First-principles data

Co$_4$SiGe$_3$ (R3) | SevenNet-l3i5 (machine-learned potential) (remark: without LO-TO splitting) | highest zone-center phonon 366 cm⁻¹
Ga$_3$In$_3$P$_4$Sb$_2$ (P3m1) | PET-OMat-S (machine-learned potential) (remark: without LO-TO splitting) | highest zone-center phonon 338 cm⁻¹
ScSbSe$_2$Te (R3m) | DFT-LDA (remark: without LO-TO splitting) | highest zone-center phonon 257 cm⁻¹
Au-Cu-Sn compound Au$_5$Cu$_3$Sn$_8$ (C2/m) | DFT (PBE) (remark: without LO-TO splitting) | highest zone-center phonon 189 cm⁻¹